Simulation summary

Task: estimate the r²SCAN result for AuHfNb in P4/nmm.
Answer: Im ε$_{inter}$ at ħω = 3 eV 22 and Im ε$_{inter}$ at ħω = 5 eV 13

Q: What does r2SCAN+rVV10 give for La4IrPS2 in P2/m?
A: The Im ε$_{inter}$ at ħω = 3 eV is 10 and the Im ε$_{inter}$ at ħω = 5 eV is 7.9.

Q: What does r²SCAN give for Ga$_2$Pt$_2$Sc in P2$_1$/m?
A: The Im ε$_{inter}$ at ħω = 3 eV is 13 and the Im ε$_{inter}$ at ħω = 5 eV is 9.9.

Q: What does r²SCAN give for ordered MgIn$_{4.5}$Ga$_{0.5}$ in P4/mmm?
A: The Im ε$_{inter}$ at ħω = 0.5 eV is 221, the Im ε$_{inter}$ at ħω = 0.75 eV is 143, the Im ε$_{inter}$ at ħω = 1 eV is 102, the Im ε$_{inter}$ at ħω = 1.25 eV is 57, the Im ε$_{inter}$ at ħω = 1.5 eV is 32 and the Im ε$_{inter}$ at ħω = 2 eV is 13.